We ran DFT-LDA on InPd2SnBi [No. 12] and found that its average DOS within approximately ±0.4 eV of the Fermi level is 0.418 states/eV per atom.
When Y4ScSb5 [I4/m] is calculated with SevenNet-l3i5 (machine-learned potential), the C44 is 15.27 GPa, the Poisson's ratio from the Hill-averaged bulk and shear moduli is 0.301, the polycrystalline longitudinal elastic wave velocity v_l is 4.122 km/s, the v_t (polycrystal) is 2.201 km/s and the θ_D^el is 238.1 K.
When Sn substituting for As in Sr2Ni2As2N [C2/m] (1 in 8) is calculated with HSE, the average DOS within approximately ±0.4 eV of the Fermi level is 0.397 states/eV per atom.
When a neutral vacancy on the Mg sublattice (site 5 of 5) in Mg15Sc [No. 187] (48-atom cell, Sc-rich) is calculated with r²SCAN, the formation energy is 1.1 eV.
We ran HSE on an As substitutional on Te (site 1 of 2) in CdZn3S2Te2 [No. 156] (1 in 8) and found that its theoretical largest E_g near the Fermi energy is 1.062 eV and its theoretical HOMO-LUMO gap is 0.000 eV.
We ran HSE12s on Hf2Ga2Al [No. 43] and found that its average DOS within approximately ±0.4 eV of the Fermi level is 0.400 states/eV per atom.
We ran r²SCAN on neutral Mo on the P site (site 4 of 7) in Ta2W2Mo3P7 [No. 156] (56-atom cell) and found that its average DOS within approximately ±0.4 eV of the Fermi level is 0.342 states/eV per atom.
We ran BEEF-vdW on Ge substituting for Si in Al5Si [P31m] (1 in 12) and found that its average DOS within approximately ±0.4 eV of the Fermi level is 0.431 states/eV per atom.